First-principles data

Crystal & Space group & System & Theory & Remark & Result \\
\hline
orthorhombic Ta₃WS₈ & Cmmm & - & WC & - & N(E) within ~0.4 eV of E_F 0.534 states/eV per atom \\
lacunar spinel Mo₄AlS₈ & F4̄3m & -1.5% biaxial strain parallel to (001) & DFT (PBEsol) & doubtful: the average over energy may be far from the value at the Fermi level itself, and can even change the other way & N(E) within ~0.4 eV of E_F 0.367 states/eV per atom \\
Hf5WCN5 & P3m1 & at 8 GPa & DFT (PBE) & - & N(E) within ~0.4 eV of E_F 0.334 states/eV per atom \\
SrV2C2 & P4mm & no spin & DFT (PBE) & - & N(E) within ~0.4 eV of E_F 0.733 states/eV per atom; total energy referenced to the ferromagnetically initialised calculation 2.50 meV per V atom \\
CuO & R-3m & on the lattice of NiO & DFT (PBE) & - & N(E) within ~0.4 eV of E_F 0.734 states/eV per atom \\
NbTa3O8 & Cm & - & r2SCAN meta-GGA & - & N(E) within ~0.4 eV of E_F 0.283 states/eV per atom \\
monoclinic Mg₁₀TlPb & C2 & - & DFT (PBE) & - & N(E) within ~0.4 eV of E_F 0.422 states/eV per atom \\
tetragonal TiNbCuRuAl₄ & P4̄m2 & -1.5% uniaxial deformation along [100] & DFT (PBE) & - & N(E) within ~0.4 eV of E_F 0.659 states/eV per atom; energy relative to the unstrained structure 1.119 meV atom⁻¹; σ_uniaxial (tensile > 0) -1.366 GPa \\
monoclinic PbSi₂Ge₃ & Cm & - & PBE+rVV10L & - & N(E) within ~0.4 eV of E_F 0.130 states/eV per atom \\
monoclinic Si₈C₅Ge₃ & Pm & - & TPSS & - & N(E) within ~0.4 eV of E_F 0.186 states/eV per atom \\
trigonal Si₂CGe & P3m1 & - & DFT-LDA & - & N(E) within ~0.4 eV of E_F 0.187 states/eV per atom \\
monoclinic HfWS₄ & Pc & - & DFT (PBE) & - & N(E) within ~0.4 eV of E_F 0.424 states/eV per atom \\
Ti2NbN3 & Pmmm & +1.5% shear strain between [001] and [010] & DFT (PBEsol) & - & N(E) within ~0.4 eV of E_F 0.424 states/eV per atom; energy relative to the unstrained structure 1.000 meV atom⁻¹; shear stress 2.165 GPa \\
trigonal HfTiNbN₃ & P3m1 & - & r2SCAN meta-GGA & - & N(E) within ~0.4 eV of E_F 0.400 states/eV per atom \\
rhombohedral MoCuAl₁₀ & R3̄ & - & DFT (PBEsol) & - & N(E) within ~0.4 eV of E_F 0.498 states/eV per atom \\
Mo3ReS8 & Pm & +1.6% biaxial strain in the (001) plane, other dimensions held & PBE+D3(BJ) & - & N(E) within ~0.4 eV of E_F 0.263 states/eV per atom; energy relative to the unstrained structure 5.961 meV atom⁻¹; average in-plane stress (tensile positive) 3.424 GPa \\
tetragonal MnFe₆Co & P4/mmm & ordering with P4/mmm symmetry, 0% of pairs unlike & revPBE & - & N(E) within ~0.4 eV of E_F 0.866 states/eV per atom; spin polarization near E_F 26.74 %; highest spin moment of any atom 2.371 Bohr magnetons \\
monoclinic PdNiGeSi & Pm & at 9 GPa & r²SCAN+rVV10 & - & N(E) within ~0.4 eV of E_F 0.253 states/eV per atom \\
orthorhombic WCr₂B₃ & Amm2 & - & r2SCAN meta-GGA & - & N(E) within ~0.4 eV of E_F 0.559 states/eV per atom \\
HfW2Mo3N6 & P-3m1 & +0.75% biaxial strain in the (11-20) plane & DFT (PBEsol) & - & N(E) within ~0.4 eV of E_F 0.401 states/eV per atom; energy relative to the unstrained structure 2.540 meV atom⁻¹; average in-plane stress (tensile positive) 5.566 GPa \\
orthorhombic CsFeSe₂ & Immm & ISPIN = 1 & WC & doubtful & N(E) within ~0.4 eV of E_F 0.999 states/eV per atom \\
orthorhombic ReSnS₂Te₂ & Imm2 & - & DFT (PBEsol) & - & N(E) within ~0.4 eV of E_F 0.403 states/eV per atom \\
ZrNbO4 & P21/m & - & SCAN & doubtful & N(E) within ~0.4 eV of E_F 0.541 states/eV per atom \\
SnCSe4 & C2/m & - & DFT (PBE) & - & N(E) within ~0.4 eV of E_F 0.385 states/eV per atom \\
orthorhombic MgFeO₂ & Pmmm & - & DFT-LDA & doubtful & N(E) within ~0.4 eV of E_F 0.695 states/eV per atom \\
Ti5NbN6 & C2/m & - & DFT (PBEsol) & - & N(E) within ~0.4 eV of E_F 0.414 states/eV per atom \\
tetragonal LiCrNbO₄ & P4₃22 & - & DFT-LDA & - & N(E) within ~0.4 eV of E_F 0.333 states/eV per atom; spin polarization near E_F 19.46 %; highest spin moment of any atom 2.900 Bohr magnetons \\
AlPN2 & P3m1 & - & PBE+D3(BJ) & - & N(E) within ~0.4 eV of E_F 0.155 states/eV per atom \\
ZrTi3N4 & P4/mmm & - & PW91 & - & N(E) within ~0.4 eV of E_F 0.417 states/eV per atom \\
trigonal LiCu₃Sn₂ & P3̄m1 & - & WC & - & N(E) within ~0.4 eV of E_F 0.376 states/eV per atom \\
orthorhombic W₂SeO₉ & Cmmm & constrained to the W₂MoO₉ lattice & DFT (PBEsol) & doubtful & N(E) within ~0.4 eV of E_F 0.314 states/eV per atom \\
monoclinic Nb₃AsP₂ & Cm & ordering with Cm symmetry, 25% of pairs unlike & DFT (PBEsol) & - & N(E) within ~0.4 eV of E_F 0.276 states/eV per atom; energy per atom referenced to the Cm-ordered phase with 42% unlike pairs -4.100 meV atom⁻¹ \\